Simulation summary

* polar orthorhombic (Pca21) HfO2 with Ca on 3.12% of the cation sites and compensating vacancies on 1.56% of the O sites, (111)-oriented film, ε = +3% (biaxial), one Hf31CaO63 special quasirandom structure, monodomain, x1 along the long cell axis, x3 along P referenced to fluorite: DFT-r2SCAN (remark: not checked against measurements) C11 127 GPa, C22 348 GPa, C33 347 GPa, C23 88 GPa, C13 3 GPa, C12 39 GPa
* aqueous-phase [Ga(NH3)(OH)(H2O)4]2+, singlet with an octahedral ligand arrangement: ωB97M-V/SMD//B3LYP-D4 with no outer waters partial charge on Ga from IAO population analysis 1.36 e, intrinsic atomic orbital charge on the ammonia ligand 0.31 e, average net charge per water ligand from IAO population analysis 0.22 e, partial charge on the hydroxide ligand from intrinsic atomic orbital analysis -0.55 e, maximum hydrogen IAO charge 0.448 e
* RuCl* + * → Ru* + Cl* on Ru(0001), with * a surface site: harmonic transition-state theory on rev-vdW-DF2 (remark: this method missed its lab check on barriers) base-10 logarithm of the forward reaction rate constant in s⁻¹ at 200 °C 7.8, base-10 logarithm of the forward reaction rate constant in s⁻¹ at 300 °C 8.6, base-10 logarithm of the forward reaction rate constant in s⁻¹ at 400 °C 9.1, log10 k_b (s⁻¹ per site, unit coverages) at 300 °C 8.0
* amorphous WO3 with 4.1 OH per nm² (a model of tungsten's native oxide), MoO2Cl2 adsorbed on a full inhibitor layer of acetic acid (bound by AcOH + OH* → C2H3O2* + H2O; 3.4 per nm²), 1.46 nm² cell, gas at 10 Pa: transition-state theory on r²SCAN+rVV10 (remark: not checked against measurements; one patch of a glass that a learned potential made; with estimated vibrations) log10(θ) at adsorption-desorption equilibrium for the intact molecule, 400 °C, reactions ignored -7.4
* monoclinic HfO2 in P21/c, Mn_Hf, charge 0, spin 3/2, about C1 symmetry, nucleus: O with 1 Mn at 2.03 Å and 3 Hf at 2.16 to 2.27 Å, 2.03 Å from the atom with the most spin: DD-PBE0 on HSE06 geometries ¹⁷O Fermi contact term 1.14 MHz, oxygen-17 anisotropic hyperfine constant b, defined by A∥ = a + 2b 2.13 MHz, eQV_zz/h at the ¹⁷O nucleus -3.61 MHz, Voronoi atomic spin population ρ -0.021 electrons
* AlMe3 adsorbed on Si(100)-(2×1), with one OH and one H on each dimer, and every OH on the same side of the row, coverage 0.85 per nm², reacted: split into AlC2H7O (with OH from the surface, on O) and CH3 (on Si), 1 Al-C bond opened: r²SCAN+rVV10 (remark: not checked against measurements; counts from the monomer, though the vapour can be largely dimers; other products may be lower) reactive adsorption energy relative to the gas-phase molecule (negative = exothermic) -1.91 eV
* alpha-quartz SiO2, O_i-O_i pair, charge -1, spin 1/2, about C1 symmetry, nucleus: O with 2 Si at 1.60 to 1.61 Å, 2.63 Å from the atom with the most spin: r²SCAN on HSE06 geometries eQV_zz/h at the ¹⁷O nucleus -5.49 MHz, Voronoi atomic spin population ρ 0.008 electrons
* diamond (C), Fe_C, total magnetic moment 1 μB for q = +1 and 0 μB for q = 0: HISS (remark: such values missed their lab check) full width at half maximum of the emission band at 0 K for electron capture at charge +1 0.22 eV, emission bandwidth at 0 K for hole capture by a center of charge 0 0.21 eV
* ScAl3 in Pm-3m, suspended (110)-oriented film, 3.03 nm in thickness,, conduction along [1-10] at 300 K, 21 layers of atoms, each face ending in aluminum: PBEsol on rescaled r²SCAN geometries (remark: not checked against measurements) ballistic conductance per unit width G/W 18.3 G₀/nm, ballistic Landauer conductance per cross-sectional area G/A 0.470 ×10¹⁵ S/m², ballistic conductance per unit area relative to bulk 0.815, relative conductivity σ/σ_bulk (constant-τ approximation, same τ for both) 0.579
* unpassivated a-InGaZnO4 surface, reaction BCl3 → BCl2* + Cl* (dissociative adsorption), cell area 1.16 nm²: rev-vdW-DF2//r²SCAN+rVV10 (remark: not checked against measurements; one patch of a glass that a learned potential made) reaction energy ΔE (separated reactants → product) -2.75 eV, reaction energy (from the separated reactants to the product, at the best site found) -2.90 eV
* gaseous Nb(NtBu), name: (tert-butylimido)niobium: ωB97X-D3(BJ) Nb partial atomic charge (Hirshfeld) 0.30 e, Hirshfeld charge on the NtBu ligand -0.30 e, Hirshfeld spin population on the Nb atom 3.07, Hirshfeld spin on the t-butylimido ligand -0.08
* bare Cu(111), Hf atom (bonded to 4 F, and to 2 Cu of the surface) of intact adsorbed HfF4, coverage 1.14 per nm²: RPBE ΔSCF on r²SCAN+rVV10 geometries (remark: not checked against measurements; less sure for a transition metal in a compound) E_B(Hf 4f7/2) + Φ(adsorbate-free surface) − E_B(Hf 4f7/2 of Hf bonded to 4 F in gas-phase HfF4) -3.80 eV
* polar dissociation of an isolated SiH(CF3) molecule to SiH⁺ and CF3⁻ by electron impact: r²SCAN-D4//ωB97X-D3(BJ) (remark: not checked against measurements) thermochemical threshold E_th(0 K) 9.48 eV
* step in which adsorbed CH3OH and adsorbed F react to give adsorbed CH3O and adsorbed HF on Mo(111): harmonic transition-state theory on optB88-vdW//rev-vdW-DF2 (remark: the same calculation in rev-vdW-DF2 missed its lab check on barriers) log10 k_b (s⁻¹ per site, unit coverages) at 300 °C 12.3
* dissociation of adsorbed CH2NH into adsorbed CH2 and NH on the Si-terminated NiSi2(111) surface: optB88-vdW//rev-vdW-DF2 (remark: the same calculation in rev-vdW-DF2 missed its lab check) E_a from the adsorbed reactant 1.53 eV, E_a,app (from the gas-phase reactant) 0.09 eV
* wurtzite AgI, 180° domain wall, (31-40) wall plane, kinked IDB*, kink spacing 3½ cells, migrating by kink motion: r²SCAN+rVV10 (remark: not checked against measurements; small changes of the gap are unreliable) calculated energy band gap (of a single domain, on the supercell's k-mesh) 1.8 eV, calculated energy band gap (with the walls, on the supercell's k-mesh) 1.8 eV, VBM position relative to the single-domain VBM -0.03 eV, conduction-band edge shift relative to a single domain -0.07 eV
* O_ad on free-standing ML h-BN: DFT-HSE06 (remark: such sites, shapes and spins missed their lab check) M_tot (spin only, q = +1) 1 Bohr magnetons, minimum O–B distance for defect charge +1 1.36 Å, Bader charge on O (q = +1) -1.61 e, M_tot (spin only, q = 0) 0.0 Bohr magnetons, minimum O–B distance for defect charge 0 1.44 Å, Bader charge on O (q = 0) -0.86 e
* gaseous RuCpMe(CO)2, name: dicarbonyl(cyclopentadienyl)(methyl)ruthenium: B2GP-PLYP-D3(BJ)//ωB97X-D3(BJ) (remark: not checked against measurements; an electronic state is unsure) vertical ionisation energy (VIE) 8.44 eV
* gaseous MoO2Cl: PBE0-D3(BJ) magnitude of the electric dipole moment, μ 2.04 D, HOMO eigenvalue -7.58 eV, calculated frontier orbital energy gap 3.74 eV, ZPE 18.7 kJ mol⁻¹, molar entropy in the standard state at 298 K 321 J/(mol K)
* monoclinic Ga2O3, N_O, charge +1, on the O site with 3 Ga at 1.84 to 1.94 Å, atom: Ga with 3 O at 1.83 to 1.87 Å and 1 N at 1.96 Å, 2.0 Å from the defect: DFT-r2SCAN ground-state Bader charge of Ga 1.84 e, defect-induced change in the Bader charge on gallium -0.07 e
* solid Al2(tmeda)(Me)6, 2 formula units per primitive cell of the P21/c molecular crystal: rev-vdW-DF2 (remark: this method missed its lab check on differences between like compounds) ΔZPE of sublimation -6.0 kJ mol⁻¹
* Al3Ru2 in I4/mmm, Si_Al, Al 2a site: DFT-r2SCAN defect relaxation volume (245-site supercell) -2.8 Å3, d_min(defect–Ru) 2.60 Å, Bader charge of the Si defect atom 0.36 e
* a shorted capacitor of tetragonal (P4mm) KNbO3 (001) between TiC(001) electrodes, 17 cation planes thick, ending in NbO2, rock-salt TiC strained to fit the film, abrupt single-domain model, planes counted from the interface that the polarization points away from: r²SCAN+rVV10 (remark: not checked against measurements; the electrode is strained by up to 8.1%) layer-resolved out-of-plane cation–anion polar shift (cation layer 1) 0.16 Å, layer-resolved out-of-plane cation–anion polar shift (cation layer 2) 0.09 Å, layer-resolved out-of-plane cation–anion polar shift (cation layer 3) 0.14 Å, layer-resolved out-of-plane cation–anion polar shift (cation layer 4) 0.09 Å, layer-resolved out-of-plane cation–anion polar shift (cation layer 5) 0.14 Å, layer-resolved out-of-plane cation–anion polar shift (cation layer 6) 0.08 Å
* an isolated pair of neutral Rb and Pt atoms, lowest electronic state found, head-on collision, by centre-of-mass energy: scalar-relativistic MP2 (remark: not checked against measurements) distance of closest approach at 300 eV 0.950 Å, distance of closest approach at 1000 eV 0.707 Å, distance of closest approach at 3000 eV 0.518 Å
* γ-brass Zn11Ir2: optB88-vdW//rev-vdW-DF2 (remark: not checked against measurements) formation free energy at 200 °C including harmonic vibrational contributions -0.171 eV per atom, formation free energy at 300 °C including harmonic vibrational contributions -0.168 eV per atom, formation free energy at 400 °C including harmonic vibrational contributions -0.166 eV per atom
* Si36F8O68 model of FSG (SiOF) containing 7 atom % F, one H2 molecule, lowest-energy solute site in one amorphous cell, centred 2.97 Å from the nearest atom of the solute-free host, minimum solute–host separation r(H–F) = 2.71 Å: rev-vdW-DF2 on r²SCAN+rVV10 geometries (remark: not checked against measurements; the glass is a bond-switching model) insertion energy (from the gas phase, negative when bound) -0.14 eV
* CsCl-type CdCa, r2SCAN-relaxed structure: PBEsol + Boltzmann transport with a constant mean free path (remark: the same calculation in r2SCAN missed its lab check) low-field ordinary Hall constant at 295 K (positive if hole-like) 0.557 ×10⁻¹⁰ m³/C
* Pca21-phase Hf0.5Zr0.5O2 doped with 3.12% Gd and 3.12% Ga (cation-site basis) and containing 1.56% compensating O vacancies (O-site basis), fully relaxed, single Hf15Zr15GdGaO63 SQS: DFT-r2SCAN (remark: not checked against measurements) Hill-averaged bulk modulus 205 GPa, G_H 98 GPa
* gaseous AlH2(AsH3)⁻, singlet, anion of: (arsine)dihydridoaluminium: ωB97X-D3(BJ) Al partial atomic charge (Hirshfeld) -0.41 e, partial charge (Hirshfeld) per terminal H on the central Al -0.26 e, Hirshfeld charge on the arsine ligand -0.08 e
* Ga3≡N• dangling bond near the Al2SiO5/GaN(0001) interface, 1.1 Å into the GaN from interface 2, the N face, (000-1), of GaN against Al2SiO5, total charge 0, reaction: among the atoms of N• + H2, a step that breaks N-H and forms N-H: HISS + transition-state theory with a kT/h prefactor (remark: one path at one site in one model; a more direct path may be much lower; the dangling bond's spin starts on another atom; not checked against measurements) log10 of the forward rate constant (s⁻¹) from the ZPE-corrected barrier at 125 °C 4.3, log10 of the forward rate constant (s⁻¹) from the ZPE-corrected barrier at 400 °C 8.1, log10 of the ZPE-corrected reverse rate constant in s⁻¹ at 125 °C 4.3, log10 of the ZPE-corrected reverse rate constant in s⁻¹ at 400 °C 8.1
* Zn_Ru defect 4.2 Å beneath the CsCl-type RuSi(110) surface with mixed Ru/Si termination: rev-vdW-DF2 vertical offset of Zn above the highest atoms of the clean substrate -4.19 Å, shift of Zn from its lattice site 0.06 Å, r(Zn–nearest Si) 2.60 Å, r(Zn–nearest Ru) 2.79 Å, net Bader charge of Zn 0.26 e, max. host atom displacement 0.12 Å
* aqueous [TaO(H3SiO4)(OH)3(H2O)]⁻, distorted octahedral, singlet, ligand bound by 1 O, protonated at O ×3; ligand, in any protonation state: silicate: ωB97M-V/SMD//B3LYP-D4 with no outer waters orbital energy of the HOMO -10.283 eV, orbital energy of the possibly diffuse LUMO 0.646 eV, ΔG_solv (implicit solvent) -362.3 kJ mol⁻¹, magnitude of the dipole moment with the center of mass as origin 14.24 D